First-principles data

- an NbOI2-type monolayer of NbOClBr (Cl and Br on alternate bridges, with the metals paired across Cl), relaxed from a polar start: r2SCAN meta-GGA (remark: not checked against measurements) valence band maximum with respect to the top-surface vacuum level -6.211 eV, CB edge position vs. top vacuum level -5.091 eV
- bilayer of GaSe-type GaInTe2 (Te-Ga-In-Te from the bottom) on GaSe-type GaInTe2 (Te-In-Ga-Te from the bottom) in AbbA CbbC stacking, anion positions in capital letters, lowest atomic plane first: r2SCAN+rVV10 (remark: not checked against measurements) VBM relative to the vacuum level above (at 0.12 of the way from Γ to K) -5.235 eV, contribution of layer 1 from the bottom to the valence band maximum 50 %, contribution of layer 2 from the bottom to the valence band maximum 50 %, conduction band edge at M with respect to the vacuum level above the slab -4.120 eV, CBM weight on layer 1 from the bottom 50 %, CBM weight on layer 2 from the bottom 50 %